Calculated properties

PBEsol run on In₃RhMg₁₂ (space group P4/mmm, No. 123) finished: density of states within about 0.4 eV of the Fermi level = 0.437 states/eV per atom
PBEsol run on Cd₇Al₅Mn₂ (space group C2, No. 5) finished: density of states within about 0.4 eV of the Fermi level = 0.469 states/eV per atom, spin polarisation near the Fermi level = -30.33 %, largest spin moment on one atom = 1.937 μB
mBEEF run on Pd₆YCa (space group P4/mmm, No. 123), La substitutional on Ca (La_Ca), on 1 of 4 sublattice sites finished: density of states within about 0.4 eV of the Fermi level = 0.671 states/eV per atom
HLE17 run on AlNiMoTa (space group F-43m, No. 216) (remark: doubtful: the average over energy may be far from the value at the Fermi level itself, and can even change the other way) finished: density of states within about 0.4 eV of the Fermi level = 0.662 states/eV per atom
HSE03 run on hexagonal RuScSi, Bi substitutional on Si (Bi_Si) (9-fold site), on 1 of 9 sublattice sites finished: density of states within about 0.4 eV of the Fermi level = 0.220 states/eV per atom
HSE06 run on Ga₆NiCa (space group P4/mmm, No. 123), In substitutional on Ga (In_Ga) (9-fold site), on 1 of 24 sublattice sites finished: density of states within about 0.4 eV of the Fermi level = 0.235 states/eV per atom
BEEF-vdW run on Al₁₂Ni₃CoTa₈ (space group R-3m, No. 166) finished: density of states within about 0.4 eV of the Fermi level = 0.637 states/eV per atom, energy of mixing from Ta2NiAl3 and Ta2CoAl3 in the R-3m structure = 0.745 meV/atom
HSEsol run on ordered Sn₀.₅Ge₀.₅ (space group P-1, No. 2), In substitutional on Sn (In_Sn) (site 2 of 3), on 1 of 12 sublattice sites finished: density of states within about 0.4 eV of the Fermi level = 0.160 states/eV per atom
r2SCAN run on Sn₄AgSb₅ (space group I4/mmm, No. 139), neutral Sb vacancy defect (v_Sb) (next to 4 Ag and 2 Sn), 50 atoms/cell finished: density of states within about 0.4 eV of the Fermi level = 0.460 states/eV per atom
r2SCAN run on IrMn₂Hf₃ (space group P4/mmm, No. 123), Cr substitutional on Mn (Cr_Mn), on 1 of 8 sublattice sites finished: density of states within about 0.4 eV of the Fermi level = 0.602 states/eV per atom, spin polarisation near the Fermi level = -36.23 %, net spin moment of the cell = 3.66 μB, largest spin moment on one atom = 2.874 μB
GAM run on In₄CuAg (space group Fmmm, No. 69) finished: density of states within about 0.4 eV of the Fermi level = 0.357 states/eV per atom
r2SCAN run on Pd₆NbSc (space group P4/mmm, No. 123), Ni substitutional on Pd (Ni_Pd) (next to 4 Nb and 8 Pd), on 1 of 24 sublattice sites finished: density of states within about 0.4 eV of the Fermi level = 0.442 states/eV per atom